| formula | space group | case | method | E_form [eV] |
|---|---|---|---|---|
| orthorhombic MgInAlO4 | Imma | neutral Al_In, vs. pure elements, 28 atoms/cell | DFT (PBEsol) | -4.0 |